Simulation summary

## the reaction Al(C2H5)Cl2* → Al(C2H5)Cl* + Cl* on Al/Cu-terminated θ-CuAl2(101)
rev-vdW-DF2 results
Al-Cl bond length in the transition state (breaking bond): 3.12 Å
magnitude of the TS imaginary frequency with the slab atoms held fixed: 60 cm-1
net adsorbate charge at the transition state from Bader analysis: -0.34 e
ZPE(TS) − ZPE(reactant state): -0.01 eV

## reaction Al(CH3CH(CH2)CH3)Cl* → Al(CH3CH(CH2)CH3)* + Cl* on Al/Cu-terminated η2-CuAl(001) (axes b < c < a)
rev-vdW-DF2 results
Al-Cl bond length in the transition state (breaking bond): 3.21 Å
magnitude of the TS imaginary frequency with the slab atoms held fixed: 77 cm-1
ZPE(TS) − ZPE(reactant state): -0.01 eV

## surface reaction AlCl_ad → Al_ad + Cl_ad on the Al termination of NiAl(100)
rev-vdW-DF2 results
Al-Cl bond length in the transition state (breaking bond): 3.07 Å
magnitude of the TS imaginary frequency with the slab atoms held fixed: 61 cm-1
net adsorbate charge at the transition state from Bader analysis: -0.73 e
ZPE(TS) − ZPE(reactant state): -0.02 eV